Computed values

formula; symmetry; system; method; DOS near EF (about ±0.4 eV) [states/eV per atom]
tetragonal Ba3 O7 Ta2; I4/mmm; Y dopant on a Ta site, site fraction 1/4; HSE06; 0.222